DFT results

We ran DFT (r2SCAN) on a substitutional vanadium impurity at the Hf site in hafnon (HfSiO4) (q = +1) (remark: such values missed their lab check, which had only other elements; the frozen core may make Hf's shifts 10 to 20% too large) and found that its initial-state Hf 4f binding-energy shift from the perfect crystal (mean over 2 atoms 3.6 Å from the defect's centre) is 0.27 eV.